Calculated properties

r2SCAN meta-GGA run on tetragonal PtIrRh2 (P4/mmm) finished: Rh 4d electron count per atom (filled states) = 8.2, barycentre of the filled part of the Rh 4d band referenced to the Fermi energy = -3.13 eV, Ir 5d electron count per atom (filled states) = 7.8, barycentre of the filled part of the Ir 5d band referenced to the Fermi energy = -3.97 eV, Pt 5d electron count per atom (filled states) = 8.9, barycentre of the filled part of the Pt 5d band referenced to the Fermi energy = -3.69 eV
r2SCAN meta-GGA run on trigonal Al2Zr4CN (P-3m1) finished: Zr 4d electron count per atom (filled states) = 2.8, barycentre of the filled part of the Zr 4d band referenced to the Fermi energy = -2.48 eV, Al 3p electron count per atom (filled states) = 2.2, barycentre of the filled part of the Al 3p band referenced to the Fermi energy = -2.15 eV, C 2p electron count per atom (filled states) = 3.2, barycentre of the filled part of the C 2p band referenced to the Fermi energy = -3.06 eV
r²SCAN+rVV10 run on monoclinic C12H15NO (P2_1) finished: C 2p electron count per atom (filled states) = 2.9, band center ε_2p − E_VBM of occupied C states = -4.29 eV, H 1s electron count per atom (filled states) = 0.7, band center ε_1s − E_VBM of occupied H states = -4.74 eV, O 2p electron count per atom (filled states) = 4.6, band center ε_2p − E_VBM of occupied O states = -3.55 eV
r2SCAN meta-GGA run on cubic Ga4Mo (Im-3m) finished: Mo 4d electron count per atom (filled states) = 5.7, barycentre of the filled part of the Mo 4d band referenced to the Fermi energy = -1.74 eV, Ga 4s electron count per atom (filled states) = 1.1, barycentre of the filled part of the Ga 4s band referenced to the Fermi energy = -5.55 eV, Ga 4p electron count per atom (filled states) = 1.8, barycentre of the filled part of the Ga 4p band referenced to the Fermi energy = -2.59 eV
r2SCAN meta-GGA run on triclinic Zr3HfO8 (P-1) finished: Hf 5d electron count per atom (filled states) = 1.6, band center ε_5d − E_VBM of occupied Hf states = -3.33 eV, Zr 4d electron count per atom (filled states) = 1.7, band center ε_4d − E_VBM of occupied Zr states = -3.29 eV, O 2p electron count per atom (filled states) = 4.9, band center ε_2p − E_VBM of occupied O states = -2.30 eV
r2SCAN meta-GGA run on monoclinic Ru2Y2Si2C (C2/m) finished: Y 4d electron count per atom (filled states) = 2.1, barycentre of the filled part of the Y 4d band referenced to the Fermi energy = -2.77 eV, Ru 4d electron count per atom (filled states) = 7.3, barycentre of the filled part of the Ru 4d band referenced to the Fermi energy = -3.32 eV, Si 3p electron count per atom (filled states) = 2.8, barycentre of the filled part of the Si 3p band referenced to the Fermi energy = -3.48 eV
r2SCAN meta-GGA run on orthorhombic TlP4N7 (Pmn2_1) finished: N 2p electron count per atom (filled states) = 4.3, band center ε_2p − E_VBM of occupied N states = -4.18 eV
r²SCAN+rVV10 run on KPrSiSe4 (P21) finished: K 3p electron count per atom (filled states) = 6.0, band center ε_3p − E_VBM of occupied K states = -13.22 eV, Pr 5d electron count per atom (filled states) = 1.8, Si 3p electron count per atom (filled states) = 2.3, Se 4p electron count per atom (filled states) = 4.7, band center ε_4p − E_VBM of occupied Se states = -1.81 eV
r2SCAN meta-GGA run on cubic ZnMn3C (Pm-3m) finished: Mn 3d electron count per atom (filled states) = 5.6, barycentre of the filled part of the Mn 3d band referenced to the Fermi energy = -2.87 eV, Zn 3d electron count per atom (filled states) = 10, barycentre of the filled part of the Zn 3d band referenced to the Fermi energy = -7.36 eV, C 2p electron count per atom (filled states) = 3.7, barycentre of the filled part of the C 2p band referenced to the Fermi energy = -4.94 eV
r2SCAN meta-GGA run on monoclinic Nb3BaO7N (Cm) finished: Ba 5p electron count per atom (filled states) = 5.9, band center ε_5p − E_VBM of occupied Ba states = -11.51 eV, Nb 4d electron count per atom (filled states) = 2.6, band center ε_4d − E_VBM of occupied Nb states = -4.24 eV, O 2p electron count per atom (filled states) = 4.9, band center ε_2p − E_VBM of occupied O states = -3.36 eV
r²SCAN+rVV10 run on orthorhombic K4PI (Pnma) finished: K 3p electron count per atom (filled states) = 6.0, band center ε_3p − E_VBM of occupied K states = -15.03 eV, P 3p electron count per atom (filled states) = 4.8, band center ε_3p − E_VBM of occupied P states = -0.41 eV, I 5p electron count per atom (filled states) = 5.7, band center ε_5p − E_VBM of occupied I states = -4.32 eV
r2SCAN meta-GGA run on Cu2CoGa (F-43m) finished: Cu 3d electron count per atom (filled states) = 9.7, barycentre of the filled part of the Cu 3d band referenced to the Fermi energy = -3.34 eV, Co 3d electron count per atom (filled states) = 7.9, barycentre of the filled part of the Co 3d band referenced to the Fermi energy = -2.26 eV, Ga 4s electron count per atom (filled states) = 1.3, barycentre of the filled part of the Ga 4s band referenced to the Fermi energy = -7.48 eV
r2SCAN meta-GGA run on hexagonal La3Ge5 (P-62c) finished: Ge 4p electron count per atom (filled states) = 2.7, barycentre of the filled part of the Ge 4p band referenced to the Fermi energy = -2.72 eV
r2SCAN meta-GGA run on cubic SnAu4Mg3 (Im-3m) finished: Au 5d electron count per atom (filled states) = 9.8, barycentre of the filled part of the Au 5d band referenced to the Fermi energy = -5.18 eV, Sn 5s electron count per atom (filled states) = 1.7, barycentre of the filled part of the Sn 5s band referenced to the Fermi energy = -7.90 eV, Sn 5p electron count per atom (filled states) = 3.2, barycentre of the filled part of the Sn 5p band referenced to the Fermi energy = -4.52 eV
r²SCAN+U run on KSrNpO4 (I4mm) finished: K 3p electron count per atom (filled states) = 5.9, band center ε_3p − E_VBM of occupied K states = -13.45 eV, Np 6d electron count per atom (filled states) = 1.6, band center ε_6d − E_VBM of occupied Np states = -4.10 eV, Np 5f electron count per atom (filled states) = 3.7, band center ε_5f − E_VBM of occupied Np states = -1.67 eV
r2SCAN meta-GGA run on tetragonal Ga2InZn2 (I4/mmm) finished: Zn 3d electron count per atom (filled states) = 9.9, barycentre of the filled part of the Zn 3d band referenced to the Fermi energy = -7.79 eV, In 5s electron count per atom (filled states) = 1.6, barycentre of the filled part of the In 5s band referenced to the Fermi energy = -4.48 eV, In 5p electron count per atom (filled states) = 2.0, barycentre of the filled part of the In 5p band referenced to the Fermi energy = -3.56 eV